Computed values

crystal & symmetry & system & method & density of states within about 0.2 eV of the Fermi level [states/eV per atom] & spin polarisation near the Fermi level [%] & largest spin moment on one atom [μB] \\
\hline
FePd₆Zn₅ & No. 12 & (100) surface, 6.5 Å film & HSE & 0.294 & -6.18 & 3.624 \\